Relaxed structures from a DFT study of these cases:
- a Si dangling bond (backed by three Si) with added SH near the interface of Si2N2O on Si(001)
- a Si dangling bond (backed by three Si) near the interface of Si2N2O on Si(001)

They can include metastable forms and reference structures, such as a clean host or a free molecule. Learned potentials proposed many of the starting structures, and made any amorphous part.

A periodic cell (H8N50O25SSi161), relaxed in r2SCAN:
245
Lattice="11.5491 0 0 0 11.5491 0 -0.0578 0.2343 28.0609" pbc="T T T"
N 11.337 0.217 0.148
O 7.337 7.51 0.061
N 3.51 3.29 0.373
Si 9.493 3.89 0.724
Si 6.542 11.486 0.655
Si 1.393 0.295 0.886
Si 5.104 3.689 0.925
Si 5.896 7.643 0.868
Si 9.707 0.075 0.962
Si 1.5 7.688 1.008
Si 2.088 3.978 1.152
Si 10.613 7.715 1.18
Si 5.831 1.801 2.101
Si 9.643 5.797 2.14
Si 5.98 9.65 2.1
Si 1.934 9.785 2.058
Si 9.545 2.031 2.245
Si 5.607 5.703 2.182
Si 9.771 9.657 2.248
Si 1.682 2.041 2.417
Si 1.988 5.897 2.428
Si 3.928 9.754 3.394
Si 3.826 1.895 3.486
Si 7.651 5.794 3.467
Si 7.641 1.972 3.587
Si 11.515 5.727 3.633
Si 7.803 9.607 3.572
Si 0.112 9.728 3.619
Si 11.373 2.013 3.748
Si 3.888 5.891 3.733
Si 3.866 3.843 4.892
Si 7.686 3.912 4.906
Si 0.002 7.743 4.92
Si 7.696 7.694 4.918
Si 3.887 7.882 4.922
Si 3.851 11.584 4.899
Si 7.716 11.568 4.914
Si 11.527 0.051 5.021
Si 11.5 3.904 5.076
Si 1.943 0.057 6.302
Si 1.955 3.868 6.286
Si 5.768 3.907 6.271
Si 9.556 3.913 6.347
Si 9.62 7.732 6.299
Si 1.942 7.77 6.275
Si 5.785 7.79 6.309
Si 5.778 11.597 6.266
Si 9.592 11.579 6.341
Si 5.783 1.987 7.63
Si 1.954 5.81 7.614
Si 5.75 5.825 7.641
Si 1.941 1.976 7.666
Si 9.593 1.976 7.676
Si 9.599 5.823 7.692
Si 1.913 9.683 7.659
Si 5.778 9.711 7.672
Si 9.589 9.659 7.688
Si -0.006 1.988 9.002
Si 3.864 2.006 9.005
Si 7.674 1.99 9.03
Si 0.024 5.788 8.982
Si 3.836 5.805 9.017
Si 7.663 5.821 9.032
Si -0.007 9.679 9.021
Si 3.843 9.703 9.025
Si 7.672 9.708 9.061
Si 0.015 7.71 10.321
Si 3.836 7.742 10.334
Si 3.849 0.112 10.374
Si 7.673 0.103 10.418
Si 0.005 3.889 10.4
Si 3.828 3.894 10.421
Si 7.673 3.892 10.419
Si 7.654 7.752 10.362
Si -0.008 11.63 10.366
Si 9.624 7.72 11.636
Si 1.921 0.156 11.725
Si 5.729 7.716 11.711
Si 1.925 7.751 11.692
Si 9.626 11.646 11.732
Si 5.738 0.118 11.779
Si 1.903 3.892 11.816
Si 5.743 3.874 11.796
Si 9.623 3.887 11.766
Si 9.633 9.646 12.948
Si 1.911 9.735 12.952
Si 5.702 9.667 12.989
Si 5.754 5.809 13.119
Si 1.927 5.867 13.114
Si 9.582 5.854 13.059
Si 9.664 1.976 13.179
Si 1.894 1.991 13.261
Si 5.727 2.004 13.258
Si 7.675 9.534 14.203
Si 3.776 9.696 14.336
Si 0.006 9.823 14.278
Si 11.498 5.991 14.388
Si 7.74 1.936 14.527
Si 3.853 5.802 14.508
Si 7.685 5.771 14.471
Si -0.027 2.04 14.691
Si 3.792 1.984 14.707
Si 7.662 11.363 15.586
Si 7.602 7.745 15.732
Si 3.776 7.805 15.718
Si -0.018 7.997 15.665
Si 0.001 4.191 15.847
Si 7.824 3.884 15.905
Si 3.796 11.441 15.905
Si 11.439 11.494 15.936
Si 3.801 4.005 16.08
Si 9.559 8.222 16.905
Si 5.846 10.691 16.885
Si 1.853 7.874 17.082
Si 5.651 8.178 17.055
Si 5.888 3.675 17.212
Si 9.366 11.12 17.16
Si 9.739 4.418 17.323
Si 1.796 4.652 17.323
Si 1.824 11.112 17.253
O 9.284 1.012 17.989
N 1.686 6.311 18.025
N 1.896 9.454 17.979
N 9.102 9.592 18.047
N 6.07 2.198 18.245
H 10.091 3.35 18.283
O 5.312 7.274 18.423
O 1.486 3.513 18.483
Si 9.767 6.583 18.46
N 1.926 0.671 18.594
N 6.294 4.699 18.61
Si 6.145 0.501 18.709
N 8.255 7.159 19.081
Si 1.719 2.215 19.414
Si 5.494 5.983 19.414
Si 8.842 1.466 19.47
Si 6.63 3.268 19.488
Si 8.293 8.854 19.471
N 11.015 7.049 19.641
N 4.845 11.216 19.584
Si 3.308 0.354 19.704
Si 1.11 6.56 19.679
Si 1.644 9.466 19.684
N 7.487 0.487 19.857
N 8.233 3.026 19.94
H 7.904 6.678 19.905
O 6.809 9.396 19.921
N 3.364 2.063 19.96
N 4.103 5.148 20
O 0.067 9.661 20.039
N 2.094 7.922 20.335
O 10.114 1.179 20.432
N 2.507 10.645 20.603
Si 4.111 3.421 20.664
Si 10.838 8.4 20.723
Si 5.499 10.019 20.735
O 5.705 3.123 20.831
N 1.335 5.311 20.769
O 6.274 6.485 20.812
N 0.799 2.493 20.928
N 9.219 8.792 20.937
Si 2.988 5.482 21.243
N 4.716 8.594 21.416
Si 7.471 0.352 21.573
Si 10.832 2.083 21.579
Si 8.415 3.28 21.656
O 10.027 3.511 21.765
Si 1.335 3.901 21.783
Si 3.062 8.143 21.802
N 3.054 3.889 21.88
N 6 11.157 21.971
H 7.676 4.456 22.089
Si 5.897 7.457 22.087
O -0.042 8.172 22.191
Si 2.404 10.803 22.278
N 8.691 10.994 22.32
N 8.015 1.789 22.463
N 3.017 6.598 22.515
Si 8.67 9.31 22.469
O 3.585 0.222 22.711
N 7.148 8.497 22.731
O 1.06 11.448 22.847
N 2.595 9.283 22.982
Si 5.109 0.359 23.201
N 10.727 1.442 23.204
Si 9.11 0.739 23.388
N 5.129 2.07 23.377
H 6.002 2.577 23.427
N 0.771 4.272 23.404
N 5.35 6.373 23.419
H 6.747 8.86 23.597
O 7.898 6.063 23.802
Si 11.085 8.088 23.757
Si 0.795 1.123 23.881
N 9.728 9.159 23.9
N 2.151 2.187 23.964
Si 3.749 5.992 23.982
N 10.489 6.527 23.996
Si 3.817 2.634 24.292
Si 11.279 5.102 24.388
N 3.463 4.345 24.463
Si 6.485 5.982 24.581
Si 2.198 9.353 24.64
Si 1.84 3.763 24.727
Si 9.136 5.919 24.791
N 0.906 8.186 24.82
N 5.392 11.375 24.791
H 1.73 10.672 24.949
N 8.468 11.604 24.876
N 9.838 4.354 24.995
H 5.271 10.416 25.086
O 6.546 4.497 25.233
Si 9.149 10.063 25.249
O 0.564 0.735 25.444
N 3.212 6.811 25.404
O 6.313 7.165 25.709
N 0.79 5.415 25.774
O 3.431 9.314 25.766
Si 1.509 6.96 25.893
N 4.109 2.074 25.955
O 7.98 9.198 26.009
Si 5.405 0.983 26.052
N 6.846 1.974 26.144
O 8.678 6.55 26.216
O 10.338 10.596 26.235
N 9.776 1.773 26.318
Si 8.243 1.001 26.353
N 1.623 3.178 26.378
Si 9.735 3.463 26.438
Si 10.967 0.537 26.525
Si 7.592 7.723 26.544
Si 6.859 3.64 26.602
Si 3.56 7.946 26.655
S 10.606 7.979 27.102
Si 2.944 2.391 27.154
H 11.451 9.015 27.165
Si 0.806 4.385 27.266
N 8.352 3.879 27.384
N 2.029 7.609 27.437
O 5.451 11.658 27.44
O 5.763 4.255 27.578
N 10.771 4.033 27.673
O 4.718 8.056 27.745
O 2.438 0.96 27.801
N 8.142 0.286 27.987

A periodic cell (H8N50O25SSi161), relaxed in r2SCAN:
245
Lattice="11.5491 0 0 0 11.5491 0 -0.0578 0.2343 28.0609" pbc="T T T"
O 7.331 7.47 0.034
N 11.334 0.226 0.163
N 3.505 3.307 0.364
Si 9.488 3.919 0.724
Si 6.541 11.488 0.665
Si 1.391 0.315 0.891
Si 5.102 3.694 0.925
Si 5.905 7.63 0.856
Si 9.705 0.108 0.975
Si 1.493 7.73 1
Si 2.085 3.998 1.149
Si 10.623 7.79 1.255
Si 5.825 1.806 2.105
Si 5.99 9.642 2.095
Si 1.942 9.812 2.064
Si 5.609 5.705 2.187
Si 9.64 5.834 2.162
Si 9.541 2.065 2.254
Si 9.776 9.716 2.292
Si 1.682 2.063 2.419
Si 1.988 5.926 2.415
Si 3.937 9.761 3.395
Si 3.823 1.906 3.491
Si 7.649 5.799 3.481
Si 7.636 1.984 3.593
Si 11.522 5.742 3.637
Si 7.797 9.618 3.587
Si 0.13 9.757 3.64
Si 3.883 5.9 3.73
Si 11.374 2.032 3.753
Si 3.854 0.043 4.902
Si 3.865 3.855 4.896
Si 7.682 3.92 4.918
Si 7.695 7.7 4.928
Si 0.007 7.758 4.925
Si 3.889 7.889 4.923
Si 7.712 11.582 4.923
Si 11.534 0.077 5.038
Si 11.503 3.921 5.082
Si 1.95 0.07 6.312
Si 5.777 0.061 6.275
Si 1.956 3.878 6.293
Si 5.764 3.916 6.279
Si 9.622 7.742 6.304
Si 1.945 7.78 6.28
Si 5.783 7.799 6.315
Si 9.592 11.591 6.347
Si 9.557 3.923 6.352
Si 5.78 1.998 7.638
Si 1.955 5.82 7.619
Si 5.749 5.834 7.648
Si 1.945 1.988 7.675
Si 9.593 1.987 7.682
Si 9.6 5.833 7.697
Si 1.915 9.693 7.665
Si 5.776 9.72 7.677
Si 9.589 9.669 7.692
Si -0.005 1.994 9.006
Si 3.864 2.015 9.016
Si 7.674 1.999 9.035
Si 0.024 5.794 8.987
Si 3.835 5.812 9.023
Si 7.662 5.828 9.036
Si -0.007 9.686 9.026
Si 3.843 9.71 9.031
Si 7.672 9.715 9.065
Si 0.014 7.716 10.325
Si 3.835 7.749 10.339
Si -0.008 0.087 10.37
Si 3.847 0.118 10.381
Si 7.672 0.11 10.421
Si 0.005 3.895 10.404
Si 3.828 3.901 10.428
Si 7.672 3.899 10.424
Si 7.653 7.758 10.366
Si 9.623 7.723 11.639
Si 9.625 0.1 11.736
Si 1.919 0.16 11.73
Si 5.729 7.72 11.715
Si 1.924 7.755 11.697
Si 5.737 0.122 11.784
Si 1.901 3.895 11.821
Si 5.743 3.879 11.801
Si 9.622 3.891 11.77
Si 9.631 9.649 12.951
Si 1.909 9.738 12.956
Si 5.7 9.67 12.992
Si 5.753 5.812 13.124
Si 1.925 5.87 13.118
Si 9.581 5.857 13.063
Si 9.663 1.979 13.182
Si 1.893 1.994 13.265
Si 5.726 2.007 13.262
Si 7.673 9.535 14.206
Si 3.774 9.697 14.339
Si 0.004 9.823 14.281
Si 11.496 5.991 14.391
Si 7.739 1.935 14.531
Si 3.852 5.802 14.512
Si 7.684 5.771 14.475
Si -0.03 2.04 14.695
Si 3.79 1.985 14.71
Si 7.659 11.362 15.589
Si 7.599 7.745 15.734
Si 3.773 7.805 15.72
Si -0.021 7.997 15.668
Si -0.002 4.191 15.85
Si 7.821 3.883 15.908
Si 3.794 11.441 15.909
Si 11.436 11.493 15.938
Si 3.799 4.004 16.084
Si 9.556 8.22 16.906
Si 5.844 10.688 16.887
Si 1.851 7.871 17.083
Si 5.647 8.176 17.057
Si 5.885 3.67 17.215
Si 9.363 11.116 17.161
Si 9.736 4.415 17.326
Si 1.792 4.649 17.326
Si 1.821 11.11 17.254
O 9.283 1.007 17.99
N 1.682 6.309 18.027
N 1.894 9.452 17.979
N 9.099 9.589 18.049
N 6.068 2.192 18.248
H 10.088 3.347 18.285
O 5.307 7.268 18.423
O 1.484 3.511 18.488
Si 9.763 6.581 18.461
N 1.922 0.669 18.596
N 6.29 4.693 18.613
Si 6.144 0.495 18.711
N 8.251 7.155 19.081
Si 1.716 2.212 19.418
Si 5.49 5.978 19.416
Si 8.84 1.457 19.472
Si 6.626 3.262 19.491
Si 8.289 8.849 19.472
N 11.009 7.048 19.642
N 4.843 11.213 19.587
Si 3.306 0.35 19.703
Si 1.104 6.559 19.68
Si 1.641 9.462 19.683
N 7.487 0.477 19.859
N 8.23 3.016 19.94
H 7.899 6.674 19.903
O 6.804 9.388 19.921
N 3.36 2.058 19.963
N 4.097 5.144 20.002
O 0.064 9.66 20.034
N 2.09 7.917 20.334
O 10.112 1.171 20.434
N 2.506 10.639 20.6
Si 4.106 3.418 20.665
Si 10.833 8.402 20.722
Si 5.494 10.01 20.735
O 5.699 3.119 20.833
N 1.324 5.31 20.773
O 6.272 6.479 20.811
N 0.795 2.491 20.933
N 9.213 8.789 20.939
Si 2.98 5.478 21.244
N 4.711 8.584 21.413
Si 7.47 0.341 21.576
Si 10.83 2.074 21.581
Si 8.413 3.27 21.654
O 10.024 3.502 21.768
Si 1.324 3.904 21.785
Si 3.058 8.134 21.802
N 3.043 3.883 21.878
N 6.001 11.143 21.973
H 7.665 4.441 22.076
Si 5.892 7.447 22.088
O -0.045 8.179 22.188
Si 2.406 10.792 22.274
N 8.688 10.984 22.329
N 8.015 1.78 22.465
N 3.002 6.591 22.518
Si 8.665 9.3 22.475
O 3.588 0.208 22.713
N 7.145 8.483 22.738
O 1.054 11.43 22.837
N 2.596 9.276 22.978
Si 5.112 0.341 23.205
N 10.729 1.432 23.204
Si 9.111 0.731 23.392
N 5.14 2.054 23.374
H 6.016 2.556 23.417
N 0.777 4.274 23.426
N 5.333 6.362 23.411
H 6.748 8.836 23.61
O 7.87 6.006 23.727
Si 11.081 8.081 23.753
Si 0.788 1.093 23.882
N 9.726 9.151 23.906
N 2.162 2.145 23.96
Si 3.739 5.982 23.984
N 10.481 6.513 23.968
Si 3.837 2.617 24.292
Si 11.29 5.111 24.42
N 3.462 4.325 24.45
Si 6.481 5.976 24.565
Si 2.197 9.351 24.635
Si 1.853 3.704 24.688
Si 9.112 5.874 24.712
N 0.902 8.187 24.809
N 5.394 11.37 24.799
H 1.756 10.679 24.944
N 8.486 11.602 24.889
N 9.843 4.332 24.98
H 5.269 10.412 25.099
O 6.536 4.495 25.231
Si 9.147 10.055 25.257
O 0.544 0.704 25.442
N 3.204 6.791 25.415
O 6.302 7.179 25.672
O 3.441 9.299 25.749
N 0.71 5.493 25.839
Si 1.508 6.985 25.895
N 4.111 2.074 25.958
O 7.963 9.192 25.993
Si 5.408 0.981 26.059
N 6.848 1.974 26.146
O 8.617 6.497 26.119
N 9.783 1.764 26.336
O 10.324 10.551 26.285
Si 8.246 1.002 26.364
N 1.616 3.209 26.354
Si 9.737 3.457 26.439
Si 10.959 0.504 26.54
Si 7.598 7.704 26.516
Si 6.859 3.643 26.6
Si 3.559 7.941 26.655
Si 2.938 2.413 27.145
H 10.543 6.693 27.232
S 10.485 8.032 27.194
Si 0.803 4.407 27.261
N 8.353 3.881 27.382
N 2.016 7.636 27.434
O 5.451 11.66 27.449
O 5.766 4.257 27.581
N 10.766 4.047 27.674
O 4.713 8.049 27.747
O 2.418 0.988 27.79
N 8.141 0.293 28

A periodic cell (H8N50O25SSi161), relaxed in HSE06:
245
Lattice="11.5491 0 0 0 11.5491 0 -0.0578 0.2343 28.0609" pbc="T T T"
N 11.338 0.215 0.145
O 7.326 7.521 0.053
N 3.516 3.285 0.382
Si 9.507 3.889 0.731
Si 6.55 11.5 0.658
Si 1.391 0.298 0.885
Si 5.105 3.683 0.943
Si 5.888 7.646 0.86
Si 9.712 0.081 0.956
Si 1.496 7.688 1.006
Si 2.095 3.977 1.153
Si 10.615 7.717 1.187
Si 5.835 1.8 2.119
Si 9.647 5.796 2.148
Si 5.979 9.655 2.094
Si 1.93 9.787 2.059
Si 5.607 5.707 2.187
Si 9.773 9.663 2.248
Si 9.551 2.031 2.25
Si 1.685 2.042 2.418
Si 1.99 5.899 2.428
Si 3.927 9.757 3.392
Si 3.826 1.894 3.49
Si 7.652 5.796 3.471
Si 7.649 1.974 3.596
Si 11.519 5.729 3.635
Si 7.802 9.608 3.569
Si 0.111 9.729 3.619
Si 3.888 5.895 3.737
Si 11.377 2.014 3.752
Si 3.867 3.845 4.892
Si 7.689 3.916 4.911
Si 0.003 7.744 4.919
Si 7.697 7.696 4.918
Si 3.887 7.888 4.922
Si 3.85 11.583 4.903
Si 7.718 11.567 4.916
Si 11.529 0.052 5.023
Si 11.503 3.906 5.079
Si 1.943 0.057 6.305
Si 1.958 3.87 6.287
Si 5.769 3.908 6.272
Si 9.62 7.734 6.299
Si 1.941 7.773 6.275
Si 5.785 7.792 6.309
Si 5.779 11.598 6.267
Si 9.594 11.579 6.342
Si 9.558 3.916 6.35
Si 5.783 1.988 7.63
Si 1.954 5.813 7.613
Si 5.75 5.827 7.641
Si 1.941 1.977 7.667
Si 9.593 1.977 7.676
Si 9.599 5.827 7.694
Si 1.913 9.684 7.661
Si 5.778 9.712 7.672
Si 9.59 9.66 7.689
Si -0.006 1.989 9.002
Si 3.864 2.008 9.005
Si 7.674 1.991 9.03
Si 0.024 5.789 8.982
Si 3.836 5.807 9.016
Si 7.662 5.823 9.032
Si -0.007 9.68 9.023
Si 3.842 9.705 9.024
Si 7.673 9.709 9.061
Si 0.015 7.711 10.321
Si 3.835 7.745 10.332
Si 3.848 0.113 10.374
Si 7.672 0.104 10.418
Si 0.004 3.89 10.399
Si 3.826 3.895 10.42
Si 7.672 3.893 10.419
Si 7.653 7.754 10.362
Si -0.009 11.632 10.366
Si 9.624 7.72 11.635
Si 9.625 0.097 11.732
Si 1.92 0.157 11.723
Si 5.728 7.719 11.709
Si 1.925 7.751 11.691
Si 5.736 0.12 11.778
Si 1.901 3.892 11.816
Si 5.741 3.876 11.795
Si 9.622 3.887 11.765
Si 9.633 9.646 12.947
Si 1.91 9.735 12.95
Si 5.699 9.669 12.988
Si 5.75 5.813 13.114
Si 1.925 5.867 13.112
Si 9.581 5.855 13.058
Si 9.663 1.976 13.178
Si 1.891 1.99 13.26
Si 5.724 2.005 13.256
Si 7.674 9.538 14.2
Si 3.774 9.695 14.336
Si 0.006 9.824 14.277
Si 11.497 5.993 14.387
Si 7.737 1.938 14.524
Si 3.851 5.802 14.505
Si 7.68 5.777 14.464
Si -0.03 2.038 14.691
Si 3.789 1.981 14.705
Si 7.657 11.364 15.585
Si 7.599 7.75 15.727
Si 3.77 7.805 15.718
Si -0.021 7.999 15.665
Si -0.004 4.192 15.845
Si 7.814 3.891 15.896
Si 3.793 11.436 15.906
Si 11.438 11.491 15.937
Si 3.798 4.004 16.073
Si 9.553 8.229 16.904
Si 5.843 10.684 16.884
Si 5.65 8.174 17.049
Si 1.848 7.871 17.085
Si 5.884 3.668 17.213
Si 9.361 11.12 17.157
Si 9.726 4.429 17.309
Si 1.792 4.648 17.322
Si 1.824 11.106 17.26
O 9.282 1.003 17.994
N 1.682 6.307 18.023
N 1.894 9.45 17.983
N 9.101 9.595 18.041
N 6.069 2.193 18.243
H 10.056 3.359 18.271
O 5.318 7.259 18.41
O 1.492 3.5 18.474
Si 9.765 6.592 18.456
N 1.932 0.663 18.602
N 6.289 4.688 18.609
Si 6.143 0.498 18.71
N 8.257 7.167 19.078
Si 1.723 2.212 19.417
Si 5.492 5.975 19.409
Si 8.837 1.461 19.471
Si 6.626 3.258 19.487
Si 8.296 8.86 19.466
N 11.014 7.046 19.636
N 4.847 11.215 19.585
Si 3.309 0.349 19.708
Si 1.109 6.557 19.677
Si 1.649 9.46 19.688
N 7.481 0.488 19.858
N 8.231 3.021 19.936
H 7.893 6.688 19.895
O 6.813 9.403 19.919
N 3.362 2.057 19.966
N 4.103 5.139 19.995
O 0.076 9.653 20.047
N 2.096 7.914 20.333
O 10.11 1.18 20.431
N 2.518 10.634 20.609
Si 4.11 3.421 20.66
Si 10.839 8.394 20.72
Si 5.505 10.023 20.738
O 5.701 3.119 20.828
N 1.338 5.308 20.767
O 6.265 6.483 20.806
N 0.798 2.495 20.925
N 9.223 8.799 20.929
Si 2.988 5.481 21.237
N 4.719 8.598 21.415
Si 7.471 0.351 21.574
Si 10.831 2.081 21.575
Si 8.417 3.271 21.65
O 10.025 3.505 21.76
Si 1.336 3.9 21.786
Si 3.067 8.143 21.795
N 3.055 3.89 21.878
N 6 11.159 21.975
H 7.677 4.446 22.086
Si 5.895 7.455 22.083
O 11.493 8.155 22.191
Si 2.409 10.795 22.284
N 8.687 10.991 22.323
N 8.02 1.784 22.46
N 3.034 6.597 22.504
Si 8.67 9.308 22.462
O 3.59 0.202 22.735
N 7.151 8.49 22.721
O 1.071 11.456 22.843
N 2.586 9.271 22.98
Si 5.114 0.356 23.213
N 10.731 1.437 23.197
Si 9.116 0.737 23.383
N 5.127 2.065 23.384
H 5.997 2.576 23.416
N 0.77 4.275 23.407
N 5.352 6.378 23.424
H 6.752 8.849 23.587
O 7.899 6.05 23.806
Si 11.076 8.082 23.756
Si 0.797 1.126 23.877
N 9.725 9.158 23.895
N 2.149 2.194 23.964
Si 3.75 5.994 23.978
N 10.485 6.523 24.009
Si 3.814 2.635 24.293
Si 11.279 5.1 24.396
N 3.463 4.348 24.458
Si 6.489 5.993 24.588
Si 2.188 9.339 24.637
Si 1.841 3.769 24.728
Si 9.133 5.913 24.8
N 0.894 8.179 24.82
N 5.407 11.382 24.802
H 1.71 10.658 24.936
N 8.482 11.611 24.877
N 9.842 4.355 25.007
H 5.256 10.432 25.107
Si 9.155 10.068 25.245
O 6.547 4.52 25.263
O 0.562 0.731 25.436
N 3.201 6.816 25.396
O 6.32 7.189 25.698
N 0.795 5.408 25.776
O 3.417 9.313 25.766
Si 1.501 6.958 25.892
N 4.111 2.081 25.955
O 7.994 9.204 26.01
Si 5.416 1.001 26.052
N 6.858 1.986 26.143
O 8.672 6.553 26.217
O 10.342 10.594 26.234
N 9.784 1.775 26.321
Si 8.251 1.006 26.354
N 1.632 3.182 26.377
Si 9.744 3.462 26.448
Si 10.969 0.535 26.521
Si 7.596 7.734 26.54
Si 6.872 3.647 26.615
Si 3.549 7.945 26.652
S 10.606 7.972 27.11
Si 2.948 2.394 27.157
H 11.446 9.01 27.17
Si 0.815 4.382 27.266
N 8.367 3.879 27.395
N 2.021 7.606 27.435
O 5.46 11.687 27.447
O 5.783 4.239 27.607
N 10.782 4.029 27.681
O 4.705 8.043 27.744
O 2.435 0.967 27.804
N 8.147 0.296 27.989
